Simulation summary

Compound; Space group; System; Functional; Remark; Result
trigonal CoPt₂Si₃Ti₃; P3m1, #156; +2% (0001) biaxial strain, out-of-plane dimension fixed; revTPSS; -; D(E) averaged from about 0.2 eV below to about 0.2 eV above E_F 0.612 states/eV per atom
V4N3; R-3m; on the lattice of Ti4N3; r2SCAN; -; D(E) averaged from about 0.2 eV below to about 0.2 eV above E_F 0.710 states/eV per atom
rhombohedral CrN₅W₃Zr; R3m, #160; -; r2SCAN; -; "spin polarization near the Fermi level 12.61 %; maximum local spin moment 2.832 Bohr magnetons"
K2NaYCl6; R-3; +1.5% biaxial strain in the (0001) plane; PBEsol; -; cell volume per atom 29 Å³ per atom
trigonal CSeTa₂Te; P3m1, #156; -; r²SCAN+rVV10; -; ΔH_f -0.7 eV per atom
CoV; Pm-3m; +0.5% uniaxial strain along [110]; PBEsol; -; magnetization M 0.9 Bohr magnetons per atom
cubic Mn₃Sn; Pm-3n, #223; -; LDA; "not the ground state; doubtful: it includes the strain energy of another functional's geometry"; relative energy vs. the P63/mmc polymorph 87.16 meV atom⁻¹
monoclinic CdHg₃Se₃Te₃Zn₂; Cm, #8; -; PBEsol; -; ΔH_f -0.3 eV per atom
LiOsP2O6; R3m; -; TASK; -; maximum local spin moment 2.198 Bohr magnetons
tetragonal MoPt₃; I4/mmm, #139; -; r2SCAN; -; "D(E) averaged from about 0.2 eV below to about 0.2 eV above E_F 0.724 states/eV per atom; average Fermi velocity 4.516 10⁵ m/s"
Mn2Al3Ga3; C222; +1.2% biaxial strain in the (001) plane; HSE06; -; magnetization M 0.9 Bohr magnetons per atom
Hf2GaN; R-3m; -1.5% uniaxial strain along [11-20]; PET-OMat-S (machine-learned potential); -; cell volume per atom 15 Å³ per atom